Simulation summary

GFN1-xTB (tight binding) run on Al2 Ga3 In1 P6 in No. 25 finished: elastic Debye temperature = 380.7 K
AM05 run on Sr2AsCl in R-3m finished: elastic Debye temperature = 238.9 K
DFT-PBEsol run on Cu1 Ga3 P2 Se2 in No. 115 finished: elastic Debye temperature = 341.3 K
DFT-PBEsol run on Mo1 N2 W1 in No. 38 finished: elastic Debye temperature = 580.1 K
PET-OMat-S (machine-learned potential) run on Ga5PAs2Sb2 in Imm2 finished: elastic Debye temperature = 298.5 K
DFT-PBEsol run on Al2 Rh1 Ru2 Ti1 in No. 65 finished: elastic Debye temperature = 512.0 K
DFT-PBEsol run on K1 Nb1 S2 in No. 187 finished: elastic Debye temperature = 421.8 K
DFT-PBEsol run on Cu1 Ga1 Hg2 S1 Se3 in No. 8 finished: elastic Debye temperature = 201.0 K
DFT-PBEsol run on In2 N4 Sc1 Y1 in No. 12 finished: elastic Debye temperature = 531.3 K
PET-OMAD-S (machine-learned potential) run on Al2 Pd9 Sn1 in No. 164 finished: elastic Debye temperature = 312.5 K
DFT-PBEsol run on Ag3 Au1 Ga2 La2 Mg2 in No. 5 finished: elastic Debye temperature = 172.7 K
SevenNet-0 (machine-learned potential) run on Cl3 I1 Pb1 Tl2 in No. 8 finished: elastic Debye temperature = 71.57 K
DFT-HSE06 run on H4 Lu1 Y1 in No. 123, periodic 1/1 multilayer finished: elastic Debye temperature = 446.9 K
SevenNet-0+D3(BJ) (machine-learned potential) run on Mg2Cd2Se2TeS in P1 finished: elastic Debye temperature = 187.0 K
PET-OMat-S (machine-learned potential) run on Al3 Ga1 P3 Sb1 in No. 8 finished: elastic Debye temperature = 399.3 K
DFT-PBEsol run on Cu4 Pb1 S6 Sn1 in No. 8 finished: elastic Debye temperature = 254.3 K
DFT-r2SCAN run on RuRhAl2 in P4/mmm finished: elastic Debye temperature = 555.8 K
DFT-PBEsol run on CaZnAl2 in R-3m finished: elastic Debye temperature = 378.6 K
DFT-PBEsol run on As1 Bi2 Se2 in No. 12 finished: elastic Debye temperature = 176.1 K
HISS run on C1 Ge3 Sn2 in No. 156 finished: elastic Debye temperature = 354.1 K
DFT-PBEsol run on α-CaH2 finished: elastic Debye temperature = 605.8 K
PET-OMAD-S (machine-learned potential) run on MgAl2HfN4 in P2/m finished: elastic Debye temperature = 733.2 K
DFT-PBEsol run on Ti2PdZn in I4/mmm finished: elastic Debye temperature = 314.3 K
DFT-r2SCAN run on In1 Se2 Y1 in No. 166 finished: elastic Debye temperature = 230.4 K
N12 run on MgTi2Cr in P4/mmm finished: elastic Debye temperature = 246.7 K
DFT-PBEsol run on Li2MgZnSb2 in P-4m2 finished: elastic Debye temperature = 296.5 K
DFT-r2SCAN run on Al1 Cd1 P1 S1 in No. 160 finished: elastic Debye temperature = 350.8 K
DFT-PBEsol run on Ti2TaPb in P4/mmm finished: elastic Debye temperature = 300.7 K
DFT-PBEsol run on Mo1 Pt2 Ta4 W1 in No. 38 finished: elastic Debye temperature = 280.3 K
DFT-PBEsol run on As3 La4 Sb1 in No. 65 finished: elastic Debye temperature = 264.3 K
DFT-PBEsol run on C6 Ta5 W1 in No. 21 finished: elastic Debye temperature = 353.8 K
DFT-PBEsol run on Cr2MoFe in R-3m finished: elastic Debye temperature = 522.1 K